Simulation summary

γ-MoC in P-6m2 by PET-OMAD-S (machine-learned potential) -> G_Hill 212.2 GPa, isotropic Young's modulus in the Voigt–Reuss–Hill (VRH) scheme 522.5 GPa, c11 560.4 GPa, c12 168.4 GPa, c13 181.0 GPa, c33 761.0 GPa
Pd3Sc2Mg in P4/mmm, uniaxial strain ∥ [110]: +2.4% by mBEEF -> V/N 17.3 Å³ per atom